Calculated properties

Q: What does transition-state theory on HSE06-D3(BJ)//r2SCAN+rVV10 give for the reaction Ru(tmm)(CO)3 → RuC7H6O3* (in which the surface's O-H bond parts; Ru(tmm)(CO)3 = tricarbonyl(trimethylenemethane)ruthenium) on hydroxylated m-HfO2(-111) (2.3 terminal OH/nm², 2.3 bridging OH/nm²) (1.31 nm² cell, gas at 10 Pa) (remark: r2SCAN+rVV10 missed its lab check on sticking probabilities; the product can fall back, so it assumes a further step that takes 1 s)?
A: The log10 of the net rate per site in s⁻¹, ignoring competing reactions (150 °C) is -4.6, the log10 of the net rate per site in s⁻¹, ignoring competing reactions (250 °C) is -6.6, the log10 of the net rate per site in s⁻¹, ignoring competing reactions (350 °C) is -8.0 and the log10 of the net rate per site in s⁻¹, ignoring competing reactions (450 °C) is -9.0.